First-principles data

Compound  Space group  Method  Result
Li3SnSiO4(BO3)  P21/m  r²SCAN  number of electrons in occupied 5s states per Sn atom 0.6; barycentre of the filled part of the Sn 5s band referenced to the valence band edge Ev -6.78 eV; number of electrons in occupied 5p states per Sn atom 0.9; barycentre of the filled part of the Sn 5p band referenced to the valence band edge Ev -4.36 eV; number of electrons in occupied 3p states per Si atom 0.9; barycentre of the filled part of the Si 3p band referenced to the valence band edge Ev -4.13 eV
tetragonal Cu1 Eu1 Ga3  No. 107  r²SCAN  number of electrons in occupied 4s states per Ga atom 1.1; DOS-weighted average of E − EF over occupied Ga 4s states -6.34 eV; number of electrons in occupied 4p states per Ga atom 2.1; DOS-weighted average of E − EF over occupied Ga 4p states -3.12 eV
cubic Ga2 Rh1 Ru1  No. 225  r²SCAN  number of electrons in occupied 4p states per Ga atom 2.0; DOS-weighted average of E − EF over occupied Ga 4p states -4.28 eV
monoclinic Co1 Ga1 La1  No. 12  r²SCAN  number of electrons in occupied 5d states per La atom 2.3; DOS-weighted average of E − EF over occupied La 5d states -2.35 eV; number of electrons in occupied 4f states per La atom 0.3; DOS-weighted average of E − EF over occupied La 4f states -1.32 eV; number of electrons in occupied 3d states per Co atom 7.9; DOS-weighted average of E − EF over occupied Co 3d states -1.55 eV
trigonal Al1 Ca1 H1 Si1  No. 156  r²SCAN  number of electrons in occupied 3p states per Al atom 2.2; barycentre of the filled part of the Al 3p band referenced to the valence band edge Ev -4.17 eV; number of electrons in occupied 3p states per Si atom 3.7; barycentre of the filled part of the Si 3p band referenced to the valence band edge Ev -2.20 eV; number of electrons in occupied 1s states per H atom 1.3; barycentre of the filled part of the H 1s band referenced to the valence band edge Ev -5.04 eV
rhombohedral Se2 Sn1 Ti1  No. 166  r²SCAN  number of electrons in occupied 4p states per Se atom 4.5; DOS-weighted average of E − EF over occupied Se 4p states -3.65 eV
AcI2Cl  Cmcm  r2SCAN+rVV10  number of electrons in occupied 6d states per Ac atom 1.7; number of electrons in occupied 5f states per Ac atom 0.5; barycentre of the filled part of the Ac 5f band referenced to the valence band edge Ev -2.18 eV; number of electrons in occupied 5p states per I atom 5.2; barycentre of the filled part of the I 5p band referenced to the valence band edge Ev -1.28 eV; number of electrons in occupied 3p states per Cl atom 5.4
monoclinic Ba4 P1 Pd1  No. 10  r2SCAN+rVV10  number of electrons in occupied 5p states per Ba atom 6.0; DOS-weighted average of E − EF over occupied Ba 5p states -14.31 eV; number of electrons in occupied 4d states per Pd atom 9.7; DOS-weighted average of E − EF over occupied Pd 4d states -3.01 eV; number of electrons in occupied 3p states per P atom 5.0; DOS-weighted average of E − EF over occupied P 3p states -2.00 eV
CaFeCoC2  I-4m2  r²SCAN  number of electrons in occupied 3d states per Fe atom 6.8; DOS-weighted average of E − EF over occupied Fe 3d states -2.57 eV; number of electrons in occupied 3d states per Co atom 7.8; DOS-weighted average of E − EF over occupied Co 3d states -2.74 eV; number of electrons in occupied 2p states per C atom 3.5; DOS-weighted average of E − EF over occupied C 2p states -4.70 eV
LaNiCuGa5  Imm2  r²SCAN  number of electrons in occupied 3d states per Cu atom 9.6; DOS-weighted average of E − EF over occupied Cu 3d states -4.03 eV; number of electrons in occupied 4s states per Ga atom 1.1; DOS-weighted average of E − EF over occupied Ga 4s states -6.70 eV; number of electrons in occupied 4p states per Ga atom 2.1; DOS-weighted average of E − EF over occupied Ga 4p states -3.82 eV
triclinic Cl8 Ge2 In1 Na1  No. 2  r2SCAN+rVV10  number of electrons in occupied 3p states per Cl atom 5.4; barycentre of the filled part of the Cl 3p band referenced to the valence band edge Ev -2.14 eV
triclinic C10H6Br2O2S3  No. 2  r2SCAN+rVV10  number of electrons in occupied 2p states per C atom 2.7; barycentre of the filled part of the C 2p band referenced to the valence band edge Ev -5.30 eV; number of electrons in occupied 1s states per H atom 0.6; barycentre of the filled part of the H 1s band referenced to the valence band edge Ev -6.29 eV; number of electrons in occupied 2p states per O atom 4.8; barycentre of the filled part of the O 2p band referenced to the valence band edge Ev -3.96 eV